Within r2SCAN, the (010) surface plane of InSn₅ (Cmmm) (21.6 Å film) (remark: doubtful) is found to have a surface energy of 0.4 J/m².

The (001) surface plane of ZrNiGe (Pnma) (14.6 Å film) was studied in PBEsol, where its surface energy equals 2.6 J/m².

The (010) surface plane of Sc₂RuGeSi (C2/m) (8.1 Å film) was studied in r2SCAN, where its surface energy equals 2.1 J/m².

The (110) surface plane of OsRuP₄ (P2/m) (5.0 Å film) was studied in SevenNet-0 (machine-learned potential), where its surface energy equals 0.6 J/m².

The (010) surface plane of TiIr₂ (Cmmm) (17.7 Å film) was studied in optB88-vdW (remark: doubtful: it includes the strain energy of another functional's geometry), where its surface energy equals 3.4 J/m².

The (112̄0) surface plane of magnesium nitride (R3̄c) (5.4 Å film) was studied in LDA (remark: doubtful: it includes the strain energy of another functional's geometry), where its surface energy equals 1.9 J/m².

Within PBEsol, the (101̄0) surface plane of Pd₄Cu₃Al₂ (P3̄m1) (10.9 Å film) is found to have a surface energy of 1.9 J/m².

Within MACE-MPA-0 (machine-learned potential), the (001) surface plane of VPd₂NiGe₂ (P4̄m2) (6.6 Å film) is found to have a surface energy of 0.9 J/m².

The (010) surface plane of Sc₅HfN₆ (C2/m) (9.5 Å film) was studied in PET-OMat-S (machine-learned potential), where its surface energy equals 2.4 J/m².

The (110) surface plane of CaYPt₂ (Fm3̄m) (12.1 Å film) was studied in optB88-vdW (remark: doubtful: it includes the strain energy of another functional's geometry), where its surface energy equals 1.2 J/m².

The (101) surface plane of ScV₂Ga₄ (I4/mmm) (8.0 Å film) was studied in LDA (remark: doubtful: it includes the strain energy of another functional's geometry), where its surface energy equals 1.9 J/m².

Within PET-OMat-S (machine-learned potential), the (100) surface plane of MgCu₂GeSe₄ (I4̄2m) (14.3 Å film) is found to have a surface energy of 0.7 J/m².

The (110) surface plane of CaZrIr₂ (P4/mmm) (6.8 Å film) was studied in r²SCAN+SOC, where its surface energy equals 1.7 J/m².

The (110) surface plane of Sc₂RuNi (P4/mmm) (9.0 Å film) was studied in BEEF-vdW (remark: doubtful: it includes the strain energy of another functional's geometry), where its surface energy equals 1.8 J/m².

Within HSE06, the (112̄0) surface plane of CsPbTlCl₆ (P312) (3.6 Å film) is found to have a surface energy of 0.1 J/m².

Within HSE06, the (010) surface plane of Co₆Ga₅Al (Cmmm) (18.1 Å film) (remark: doubtful: it includes the strain energy of another functional's geometry) is found to have a surface energy of 1.7 J/m².